DFT results

HfMoAg (P4/nmm, #129)
functional: r²SCAN
reflectance (450 nm): 57 %
reflectance (550 nm): 56 %
reflectance (633 nm): 55 %
reflectance (650 nm): 54 %

K4NaMg3F12 (Im-3m)
functional: r²SCAN
reflectance (450 nm): 2 %
reflectance (550 nm): 2 %
reflectance (633 nm): 1 %
reflectance (650 nm): 1 %

NbRhAs (Pnma)
functional: r²SCAN
reflectance (450 nm): 51 %
reflectance (550 nm): 51 %
reflectance (633 nm): 53 %
reflectance (650 nm): 53 %

BaCa2Au4 (Immm)
functional: r²SCAN
reflectance (450 nm): 44 %
reflectance (550 nm): 54 %
reflectance (633 nm): 49 %
reflectance (650 nm): 50 %

Y8AsTe3S3 (R-3m)
functional: r2SCAN+rVV10
reflectance (450 nm): 27 %
reflectance (550 nm): 38 %
reflectance (633 nm): 45 %
reflectance (650 nm): 46 %

RhIr2InB (P4/mmm, #123)
functional: r²SCAN
reflectance (450 nm): 51 %
reflectance (550 nm): 57 %
reflectance (633 nm): 57 %
reflectance (650 nm): 57 %

Sr2PtAu3Zn4 (P-4m2, #115)
functional: r²SCAN
reflectance (450 nm): 63 %
reflectance (550 nm): 70 %
reflectance (633 nm): 70 %
reflectance (650 nm): 70 %

Pd3Se8 (R-3, #148)
functional: r²SCAN
reflectance (450 nm): 37 %
reflectance (550 nm): 40 %
reflectance (633 nm): 43 %
reflectance (650 nm): 43 %

CoBe12 (I4/mmm, #139)
functional: r²SCAN
reflectance (450 nm): 50 %
reflectance (550 nm): 47 %
reflectance (633 nm): 50 %
reflectance (650 nm): 51 %

Hf3SbS8 (R-3m, #166)
functional: r2SCAN+rVV10
reflectance (450 nm): 33 %
reflectance (550 nm): 31 %
reflectance (633 nm): 29 %
reflectance (650 nm): 29 %

Ti3Ni5 (P4/mmm, #123)
functional: r²SCAN
reflectance (450 nm): 57 %
reflectance (550 nm): 52 %
reflectance (633 nm): 49 %
reflectance (650 nm): 48 %

Y5Se7 (C2/m)
functional: r2SCAN+rVV10
reflectance (450 nm): 25 %
reflectance (550 nm): 20 %
reflectance (633 nm): 17 %
reflectance (650 nm): 16 %

Ba2AgAu3 (Fmmm, #69)
functional: r²SCAN
reflectance (450 nm): 40 %
reflectance (550 nm): 49 %
reflectance (633 nm): 51 %
reflectance (650 nm): 51 %

TiNb5Ru10B4 (P4/m, #83)
functional: r²SCAN
reflectance (450 nm): 58 %
reflectance (550 nm): 59 %
reflectance (633 nm): 57 %
reflectance (650 nm): 57 %

Sc4AuGaO (Cmcm, #63)
functional: r²SCAN
reflectance (450 nm): 45 %
reflectance (550 nm): 51 %
reflectance (633 nm): 55 %
reflectance (650 nm): 55 %

Ni8SiP2 (Immm)
functional: r²SCAN
reflectance (450 nm): 47 %
reflectance (550 nm): 56 %
reflectance (633 nm): 62 %
reflectance (650 nm): 63 %